Task: estimate the r2SCAN result for SnHgCa (No. 194).
Answer: states at the Fermi level per eV per atom of its element (Ca 3d) 0.14, states at the Fermi level per eV per atom of its element (Hg 5d) 0.013, states at the Fermi level per eV per atom of its element (Sn 5s) 0.023 and states at the Fermi level per eV per atom of its element (Sn 5p) 0.21

Task: estimate the r²SCAN+SOC result for GaInAg2Te2Se2 (No. 5).
Answer: valence split off energy 0.46 eV, valence spin splitting 17 meV, valence spin splitting coefficient α 0.44 eV Å, conduction spin splitting 0.00 meV and conduction spin splitting coefficient α 0.18 eV Å

Task: estimate the r²SCAN shifted to the HSE06 gap result for Mg2NF (No. 166).
Answer: calculated onset above band gap 0.05 eV, onset of direct absorption at 10 per μm 4.91 eV, direct absorption at 589 nm 1.2 per μm and efficiency of an ideal solar cell 0.5 μm thick by direct absorption 18.1 %

Q: What does r2SCAN give for Ba3CaSn2 (Ibam)?
A: The hole mass (along a) is 0.33 m_e, the hole mass (along c) is 0.44 m_e and the hole mass (along b) is 1.2 m_e.

Task: estimate the r²SCAN+rVV10 shifted to the HSE06 gap result for Ca4S3Cl2 (No. 12).
Answer: refractive index at long wavelengths 1.93, electronic permittivity 3.74, refractive index at 589 nm 1.99, birefringence at long wavelengths 0.055, birefringence at 589 nm 0.066 and Abbe number 24

Q: What does r2SCAN give for ScCu2Zn2 (P21/m)?
A: The mean Bader charge (Sc) is 1.58 e, the mean Bader charge (Cu) is -0.66 e and the mean Bader charge (Zn) is -0.13 e.

Task: estimate the r2SCAN result for Sr6YScB6O18 (No. 148).
Answer: shear modulus 46.0 GPa, Young's modulus 115 GPa, Poisson ratio 0.25, density 4.19 g/cm³, hydrostatic bulk modulus 77.3 GPa and universal anisotropy index 0.26

Task: estimate the r2SCAN result for Ir3NiLa2Ge4 (No. 115).
Answer: electrons per atom (filled shells, La 5d) 2.2, band centre from the Fermi level (filled shells, La 5d) -2.84 eV, electrons per atom (filled shells, La 4f) 0.2, band centre from the Fermi level (filled shells, La 4f) -1.93 eV, electrons per atom (filled shells, Ni 3d) 8.8 and band centre from the Fermi level (filled shells, Ni 3d) -2.12 eV

Q: What does r2SCAN give for Al3Ir2NiTi2Sc (No. 38)?
A: The nearest neighbours (Ni–Al) is 2.39 Å, the nearest neighbours (Ir–Al) is 2.59 Å, the nearest neighbours (Ti–Ir) is 2.63 Å and the nearest neighbours (Sc–Ir) is 2.76 Å.

Task: estimate the r2SCAN result for SnIr2Si2 (No. 139).
Answer: states at Fermi level with spin-orbit coupling 0.33 per eV per atom

Q: What does r²SCAN+rVV10 give for SnTmRbI6 (No. 149) (remark: 4f levels left out)?
A: The energy above hull is 34 meV/atom, the density is 4.56 g/cm³ and the formation energy with spin-orbit coupling is -1.226 eV/atom.

Task: estimate the r2SCAN result for In3AuLa (No. 107).
Answer: interband ε2 (3 eV) 18 and interband ε2 (5 eV) 4.9

Task: estimate the r²SCAN+U result for Mg30CoCrO32 (P4/mmm).
Answer: mean Bader basin volume (Mg) 4.5 Å³, mean Bader basin volume (Co) 10.9 Å³, mean Bader basin volume (Cr) 7.7 Å³ and mean Bader basin volume (O) 13.9 Å³

Task: estimate the r2SCAN result for Pt2PdCaSi2 (No. 164).
Answer: plasma frequency 6.03 eV, rms Fermi velocity 8.45 ×10⁵ m/s, resistivity times mean free path 12.9 ×10⁻¹⁶ Ω m², lowest plasma frequency 2.69 eV, highest plasma frequency 7.13 eV and resistivity times mean free path along best axis 9.84 ×10⁻¹⁶ Ω m²

Q: What does r2SCAN give for RhPtAl (Pnma)?
A: The nearest neighbours (Rh–Al) is 2.52 Å and the nearest neighbours (Pt–Al) is 2.54 Å.

Task: estimate the r2SCAN result for Rh6ZrMg5 (No. 65).
Answer: permittivity at 633 nm (ε1) -2.9 and permittivity at 633 nm (ε2) 17

Task: estimate the r2SCAN result for YHfIrO6 (P-31c).
Answer: volume 13.0 Å³/atom

Q: What does r2SCAN give for Sn2AuBa (No. 15)?
A: The calculated band gap is 0.00 eV.

Task: estimate the HSE06 result for GaAcSe2 (No. 11).
Answer: calculated least direct gap 2.52 eV, calculated band gap with spin-orbit coupling 2.28 eV and calculated least direct gap with spin-orbit coupling 2.50 eV

Q: What does r2SCAN give for Ti3ZrC2Sb2 (No. 156)?
A: The elastic constant (C11) is 189 GPa, the elastic constant (C12) is 144 GPa, the elastic constant (C13) is 98.7 GPa, the elastic constant (C33) is 238 GPa, the elastic constant (C44) is 101 GPa and the elastic constant (C14) is -3.9 GPa.

Task: estimate the r2SCAN result for GaZn4Ag3Sr2 (No. 115).
Answer: plasma frequency 4.91 eV, rms Fermi velocity 6.52 ×10⁵ m/s, resistivity times mean free path 14.7 ×10⁻¹⁶ Ω m², lowest plasma frequency 3.96 eV, highest plasma frequency 5.32 eV and resistivity times mean free path along best axis 12.2 ×10⁻¹⁶ Ω m²

Q: What does r²SCAN+rVV10 shifted to the HSE06 gap give for RaHgO2 (R-3m)?
A: The refractive index at long wavelengths is 1.88, the electronic permittivity is 3.55, the refractive index at 589 nm is 1.93, the birefringence at long wavelengths is 0.274, the birefringence at 589 nm is 0.309 and the Abbe number is 23.

Task: estimate the r2SCAN result for ZnIrKH6 (No. 149).
Answer: bulk over shear modulus 2.61, longitudinal sound speed 3.63 km/s, transverse sound speed 1.83 km/s, mean sound speed 2.05 km/s, Debye temperature 267 K and minimum lattice thermal conductivity 0.78 W/(m K)

Task: estimate the r2SCAN result for Co4Ho3Ge13 (No. 223).
Answer: mean Bader charge (Ho) 1.59 e, mean Bader charge (Co) -0.43 e and mean Bader charge (Ge) -0.24 e

Q: What does r²SCAN+rVV10 give for C5H2N4 (No. 29)?
A: The gap slope with pressure is -120 meV/GPa, the calculated gap slope with log volume is 2.09 eV, the calculated least direct gap slope with log volume is 2.09 eV and the hydrostatic bulk modulus is 17.5 GPa.

Task: estimate the HSE06 result for Y2CaSe4 (No. 74).
Answer: calculated least direct gap 1.87 eV and calculated band gap with spin-orbit coupling 1.77 eV

Q: What does r2SCAN give for Cs3KAu2O (Immm)?
A: The distance to the next valence band is 0.40 eV.

Q: What does r2SCAN give for Al4Zn3Ag2 (No. 156)?
A: The states at the Fermi level per eV per atom of its element (Ag 4d) is 0.045, the states at the Fermi level per eV per atom of its element (Zn 3d) is 0.009 and the states at the Fermi level per eV per atom of its element (Al 3p) is 0.26.

Task: estimate the r²SCAN+SOC result for CdCa2Rb3F9 (No. 164).
Answer: valence spin splitting 0.00 meV, valence spin splitting coefficient α 0.00 eV Å, conduction spin splitting 0.00 meV and conduction spin splitting coefficient α 0.00 eV Å

Q: What does r²SCAN+rVV10 give for SbOBr (No. 12)?
A: The calculated least direct gap with spin-orbit coupling is 2.31 eV.

Task: estimate the r²SCAN+U result for VO4Se (No. 14).
Answer: field gradient Vzz (V) 5.21 ×10²¹ V/m², field gradient's asymmetry (V) 0.11, quadrupole coupling size (V) 6.55 MHz, highest NQR line (V) 1.40 MHz, field gradient Vzz (Se) -35.0 ×10²¹ V/m² and field gradient's asymmetry (Se) 0.14

Task: estimate the r2SCAN result for Al5Cu (No. 123).
Answer: bulk modulus 103 GPa